Calculated properties

trigonal ordered ZnS$_{0.5}$Te$_{0.5}$ (#156) was studied in revPBE+U, where its V/N equals 24.7 Å^3/atom.

Within PBEsol, trigonal SnSi$_{2}$Ge$_{3}$ (#156) (at 2 GPa) is found to have a lattice parameter a of 4.008 angstrom, a c of 9.872 angstrom, a calculated density of 4.749 g/cm3, an average nearest-neighbour interatomic distance of 2.410 angstrom, a minimum first-shell coordination distance d$_{min}$ of Ge of 2.361 angstrom and a longest Ge–neighbour distance in the first coordination sphere of 2.613 angstrom.

monoclinic ordered Ga$_{0.25}$Al$_{0.75}$N (#8) was studied in SCAN, where its m$_{h}$* (harmonic average over directions) equals 0.750 m0.

monoclinic Ge$_{2}$Sb$_{2}$Se$_{2}$Te$_{3}$ (#8) ((100) plane strained biaxially by -1.5%) was studied in r2SCAN, where its strain energy per atom equals 3.006 meV per atom and its mean in-plane stress (negative in compression) equals -1.138 GPa.